DFT results

compound & symmetry & case & functional & result & experiment \\
\hline
CoSbS & P213 & - & r²SCAN & strongest Raman line 230 cm-1; strongest Raman line percent of area 37; strongest Raman line efficiency 28000 ×10⁻⁹ per cm per sr; total Raman efficiency 76000 ×10⁻⁹ per cm per sr; mean electronic permittivity 20.70 & - \\
sodium niobium selenide NaNbSe2 & P6_3/mmc & - & r²SCAN & isochoric specific heat at 298 K 0.340 J/(g K) & - \\
magnesium cadmium telluride MgCdTe2 & R3m & T/K = 300 & r²SCAN+rVV10 & median free path (heat carriers) 96 nm; median speed (heat carriers) 1.7 km/s; median lifetime (heat carriers) 52 ps & - \\
cesium trifluoromethoxide (CsCOF3) & P2_1/c & - & r²SCAN & electronic permittivity 1.98; ionic permittivity 3.23; refractive index 1.41; birefringence 0.015; reflectance below the gap 0.029; electronic polarisability 6.40 Å³ per formula unit & - \\
α-PtO2 & P-3m1 & - & r²SCAN+rVV10 & energy above hull 69 meV/atom; cohesive energy 4.54 eV/atom; density 11.1 g/cm³; formation energy with spin-orbit coupling -0.628 eV/atom & density 10.2 g/cm³; PtO2 (phase not stated): formation enthalpy -0.4605 eV/atom \\
trirutile zinc antimonate & - & T/K = 300 & r²SCAN & lattice thermal conductivity (a) 19 W/(m K); lattice thermal conductivity (b) 19 W/(m K); lattice thermal conductivity (c) 20 W/(m K) & - \\
Nb2NiSe2S4 & C2/m & - & r²SCAN+rVV10 & highest phonon frequency 408 cm-1; mean phonon frequency 228 cm-1; Debye temperature of the mean phonon frequency 437 K; widest phonon gap 0 cm-1; zero point energy 42.4 meV/atom; isochoric specific heat at 298 K 0.377 J/(g K) & - \\
TlCoF3 & Pm-3m & - & r²SCAN+U & nearest neighbours (Co–F) 2.07 Å; nearest neighbours (Tl–F) 2.92 Å & - \\
calcium zirconium oxide Ca2ZrO4 & Pbam & T/K = 600 & r²SCAN & cubic forces at classical thermal displacements percent of harmonic 22; four phonon percent of heat carrying phonons scattering 11; tunnelling percent of conductivity 15 & - \\
VP2O7 & P2_1 & - & r²SCAN+U and HSE06 & strongest infrared line 982 cm-1; strongest infrared line's intensity 2229 km/mol; total infrared intensity 15370 km/mol; highest polar longitudinal frequency 1266 cm-1 & - \\
AcTiAsO2 & Cmcm & at 300 K & r²SCAN & frequency below which heat is carried (50%) 63 cm-1; frequency below which heat is carried (90%) 289 cm-1 & - \\
dysprosium tungsten boride DyWB4 & Pbam & T/K = 600 & r²SCAN & median free path (heat carriers) 87 nm; median speed (heat carriers) 3.9 km/s; median lifetime (heat carriers) 22 ps & - \\